| crystal | space group | method | remark | result |
|---|---|---|---|---|
| tetragonal BeZn4Te5 | I-4 | PET-MAD-S 1.6 (machine-learned potential) | - | K0 49 GPa |
| Pb4HfZr3S12 | Pm | MS2 | doubtful: it includes the strain energy of another functional's geometry | E_f -1.21 eV atom⁻¹ |